DFT results

compound  symmetry  case  functional  result
ZnMgO2 (100) surface  #31  5.0 Å thick  PBE0@PBE  conduction band minimum below the vacuum level 2.86 eV
Ga2InP3 (110) surface  #36  7.8 Å thick  GGA-PBE  E_surf 0.56 J m-2
Ti2ZrHfSe8  #6  -  GGA-PBE  lattice constant a 6.843 angstrom; unit cell dimension b 3.866 angstrom; lattice parameter c 10.64 angstrom
GeSi5N8  #6  neutral N vacancy defect (site 2 of 8), simulation box of 28 atoms  GGA-PBE  largest on-site spin moment 0.210 Bohr magnetons